DFT results

Formula & Space group & observed & Theory & Remark & net spin moment [μB per atom] \\
\hline
monoclinic Cs$_4$KTiWO$_3$F$_9$ & Pm & - & r²SCAN & - & 0.0 \\
HfZr2WC4 & P63/mmc & - & r²SCAN & - & 0.0 \\
triclinic Sc$_2$Nb$_5$C$_5$ & P$\bar{1}$ & - & r²SCAN & - & 0.0 \\
kieserite-type MgSeO$_4$·H$_2$O & - & - & PBEsol & - & 0.0 \\
dysprosium pyrogermanate pyrochlore & - & - & r²SCAN & 4f moments left out & 0.0 \\
tetragonal ZnBe$_4$S$_5$ & I$\bar{4}$ & - & r²SCAN & - & 0.0 \\
monoclinic Hg$_2$Al$_4$SnSiAs$_8$ & C2 & - & r²SCAN+rVV10 & - & 0.0 \\
orthorhombic TlCo$_3$O$_6$ & Cmcm & - & r²SCAN & - & 0.0 \\
tetragonal BaSr$_2$VO$_5$ & I4/mcm & - & r²SCAN & the magnetic order is undecided & 0.0 \\
rhombohedral NiSi$_4$B$_{28}$As$_{30}$ & R3m & - & r²SCAN & - & 0.0 \\
In2PbP2 & P63/mmc & - & r²SCAN+rVV10 & - & 0.0 \\
monoclinic CaMg$_7$Ni$_2$O$_{10}$ & C2/m & - & r²SCAN+U+rVV10 & - & 0.0 \\
rhombohedral Ca$_3$Ge$_2$S$_2$ & R$\bar{3}$m & - & r²SCAN & - & 0.0 \\
Fe6GeTe3 & P63/m & - & r²SCAN & - & 1.5 \\
monoclinic Bi$_6$MoO$_9$Cl$_6$ & C2/m & - & r²SCAN+D4 & - & 0.0 \\
orthorhombic Sr$_3$SnS$_4$ & Pmmm & - & r²SCAN+rVV10 & - & 0.0 \\
cubic gold & P4$_1$32 & - & r²SCAN & - & 0.0 \\
tetragonal CaPd$_2$Si$_2$ & I4/mmm & - & r²SCAN & - & 0.0 \\
orthorhombic CuPSe & Pnma & - & HSEsol & - & 0.0 \\
cubic Cs$_3$SbSe$_3$ & P2$_1$3 & - & r²SCAN+rVV10 & - & 0.0 \\
rhombohedral OsPt$_3$ & R$\bar{3}$m & - & r²SCAN & - & 0.0 \\
Ge2SeS & P-6 & - & HSE06 & - & 0.0 \\
Cs2LuYSi2S8 & C2 & - & r²SCAN & - & 0.0 \\
trigonal AgPb$_4$V$_3$O$_{12}$ & P$\bar{3}$ & - & HSE06 & - & 0.0 \\
orthorhombic La$_3$GeSe$_2$ & Immm & - & r²SCAN & - & 0.0 \\
CuCrP2Se6 & C2 & - & r²SCAN+rVV10 & the magnetic order is undecided & 0.3 \\
TaGeAs & P4/nmm & - & LDA & - & 0.0 \\
orthorhombic gadolinium orthoferrite & Pnma & saturation moment per atom 0.0098 μB (orthoferrite, in a saturating field, weak ferromagnetic moment of canted antiferromagnet) & r²SCAN & the magnetic order is undecided & 0.0 \\
rhombohedral Ra$_7$Ba$_{25}$O$_{32}$ & R$\bar{3}$m & - & r²SCAN & - & 0.0 \\
orthorhombic Hf$_3$Zr$_3$Ni$_2$ & Amm2 & - & r²SCAN & - & 0.0 \\
Ba3ScPt2Zn2O3 & P4/nmm & - & r²SCAN & - & 0.0 \\
orthorhombic ScPS & Pnma & - & r²SCAN & - & 0.0 \\